HSE predicts that KInSbH(11$\bar{2}$0) [R3m] (9.1 Å thick layer) has a separation of the film's two opposite outermost atomic planes of 7.707 angstrom and a minimum interatomic distance of 1.818 angstrom.
DFT-LDA predicts that ZrGe$_{3}$(001) [Cmcm] (9.6 Å thick layer) has a calculated electronic band gap of 0.00 eV.
PET-OMat-S (machine-learned potential) predicts that ZrV$_{2}$Ga$_{4}$ [I4/mmm] has an E$_{form}$ of -0.39 eV atom⁻¹.
PBEsol+DMFT predicts that Ti6V2CN3 [Cm] has a largest persistent d-electron local moment in the paramagnet of 0.302 μ_B and an instantaneous d-shell moment (maximum over sites) of 1.883 μ_B.
r2SCANh predicts that In7GaSe8 [P3m1] has a calculated widest DOS gap near the Fermi level E$_{F}$ of 1.223 eV and a calculated E$_{LUMO}$ − E$_{HOMO}$ of 1.223 eV.
MS1 gives neutral B in an interstitial position (B$_{\mathrm{i}}$) in Pt$_{6}$AuSn [P4/mmm] (32-atom simulation cell) a D(E) averaged from about 0.4 eV below to about 0.4 eV above E$_{F}$ of 0.797 states/eV per atom.
SevenNet-0 (machine-learned potential) gives Cr substituting for Ti in TiAlN [I-4m2] (1 in 10) a ΔE$_{sub}$ of 1.14 eV.
BEEF-vdW predicts that a neutral Ti-on-Al antisite in Ti7Al6 [R-3m] (52-atom cell, Al-rich) (remark: doubtful: it includes the strain energy of another functional's geometry) has an E$_{form}$ of 1.86 eV.
DD-RSH-CAM gives neutral Zn on the Cd site (ZnCd) in MgCdZnSe$_{3}$ [P6$_{3}$mc] (36-atom simulation cell) a calculated widest DOS gap near the Fermi level E$_{F}$ of 2.694 eV and a calculated E$_{LUMO}$ − E$_{HOMO}$ of 2.694 eV.
r²SCAN gives Ga$_{5}$AlN$_{4}$P$_{2}$ [R3] a unit-cell parameter a of 5.873 angstrom and a lattice parameter c of 16.73 angstrom.
r²SCAN gives Hf$_{2}$TiVTa$_{4}$Ge$_{4}$ [Amm2] a mass density of 11.65 g cm⁻³, a ⟨d$_{NN}$⟩ of 2.684 angstrom, a unit-cell parameter a of 5.398 angstrom, a cell length b of 5.398 angstrom, a lattice parameter c of 14.39 angstrom and an average bond length from Ti to its 5 closest atoms of 2.735 angstrom.
HSE predicts that a neutral As interstitial in In2Ga2AsSb3 [Pm] (32-atom cell) has a calculated widest DOS gap near the Fermi level E$_{F}$ of 0.384 eV, a calculated E$_{LUMO}$ − E$_{HOMO}$ of 0.384 eV, a net spin magnetic moment per cell of 1 μ_B and a highest spin moment of any atom of 0.186 μ_B.
GGA-PBEsol predicts that SnGe$_{2}$Si$_{2}$C [Cm] has a D(E) averaged from about 0.4 eV below to about 0.4 eV above E$_{F}$ of 0.211 states/eV per atom.
PBEsol+DMFT predicts that manganese disilicide(001) [I4/mmm] (14.6 Å thick layer) has a largest persistent d-electron local moment in the paramagnet of 0.875 μ_B, an instantaneous d-shell moment (maximum over sites) of 2.002 μ_B and a quasiparticle mass renormalisation of 2.523.
DFT-LDA gives USiSe(100) [I4/mmm] (3.9 Å thick layer) a D(E) averaged from about 0.2 eV below to about 0.2 eV above E$_{F}$ of 2.673 states/eV per atom, an electron spin polarization in an energy window around E$_{F}$ of 86.96 % and a highest spin moment of any atom of 1.696 μ_B.
N12 predicts that Ti$_{2}$RhCo$_{5}$ [I4/mmm] has a D(E) averaged from about 0.4 eV below to about 0.4 eV above E$_{F}$ of 1.408 states/eV per atom.
GGA-PBEsol predicts that a neutral vacant Zr site (VZr) in C15 ZrFe$_{2}$ (24-atom simulation cell) has a D(E) averaged from about 0.4 eV below to about 0.4 eV above E$_{F}$ of 0.987 states/eV per atom, an electron spin polarization in an energy window around E$_{F}$ of -9.71 %, a net spin magnetic moment per cell of 22.57 μ_B and a highest spin moment of any atom of 1.829 μ_B.
OFR2 predicts that an As substitutional on Se (AsSe) in TaW$_{3}$S$_{6}$Se$_{2}$ [Pmm2] (substitution level 1/4) (remark: doubtful: it includes the strain energy of another functional's geometry) has a ΔE$_{sub}$ of 1.64 eV.
OFR2 predicts that BaPdAgZn(11$\bar{2}$0) [R3m] (6.7 Å thick layer) (remark: doubtful: it includes the strain energy of another functional's geometry) has a surface formation energy of 0.78 J/m2.
r²SCAN predicts that Tl substituting for Ga in Pt4Zn3Ga [C2/m] (1 in 4) has a ΔE$_{sub}$ of 2.00 eV.
GGA-PBEsol predicts that a neutral Ba vacancy in BaPdSb2 [P21/m] (32-atom cell, from the pure elements) has an E$_{form}$ of 3.73 eV.
HSE gives a Zn atom occupying a B lattice site (site 1 of 6) in AsB8N3P4 [#25] (12.5% Zn) a calculated E$_{LUMO}$ − E$_{HOMO}$ of 0.000 eV.
GGA-PBEsol predicts that Ca$_{2}$PtAu(110) [P2$_{1}$/m] (10.2 Å thick layer) has a work function of 4.00 eV.
HSE gives Cs$_{2}$AgCl(001) [Cmcm] (9.8 Å thick layer) a VBM depth below vacuum of 1.97 eV.
PBEsol+D3(BJ) predicts that MgGaAlSeS$_{2}$Te [P1] (remark: doubtful) has a hole effective mass (harmonic mean over directions) of 0.420 m₀.
DFT-LDA gives ordered Sn$_{0.5}$Ge$_{0.5}$O$_{2}$(100) [Pmmm] (7.6 Å thick layer) a calculated electronic band gap of 0.22 eV.
r²SCAN predicts that neutral Al on the Y site (AlY) in YRhAl$_{5}$ [P4/mmm] (56 atoms per supercell, pure elements as reference) (remark: doubtful) has an E$_{form}$ of 3.39 eV.
GGA-PBEsol predicts that Hf$_{2}$TiNi$_{2}$ [Immm] has an E$_{form}$ of -0.35 eV atom⁻¹.
GGA-PBEsol predicts that protactinium tetrachloride(001) [I4$_{1}$/amd] (9.4 Å thick layer) has a surface formation energy of 0.15 J/m2.
r2SCAN+SOC gives AuAg$_{4}$Al(010) [Cmmm] (6.3 Å thick layer) (remark: doubtful: the k-mesh, or the interpolation on it, may be too coarse) a D(E) averaged from about 0.2 eV below to about 0.2 eV above E$_{F}$ of 0.397 states/eV per atom.
MGGAC predicts that a sheet of Hf2S3Se [Pm] (1 layer) (remark: doubtful) has an E$_{vac}$ − E$_{CBM}$ of 5.17 eV.
r²SCAN gives the (10-10) surface of SiSn [P-3m1] (14.7 Å film, hydrogen-capped) a VBM depth below vacuum of 4.54 eV.